r²SCAN+rVV10 + transition-state theory with a kT/h prefactor gives a C dangling bond on a top-layer C_Si antisite back-bonded to three C atoms near the polar-face SiO2/4H-SiC interface (model 4) (0.9 Å into the 4H-SiC from interface 1, the Si face, (0001), of 4H-SiC against SiO2, total charge 0, reaction: among the atoms of C• + NH3, a step that breaks Si-N and forms C-N) (remark: one path at one site in one model; a more direct path may be much lower; not checked against measurements) a log10 of the forward rate per second (at 125 °C) of 5.1 and a log10 of the forward rate per second (at 400 °C) of 8.5.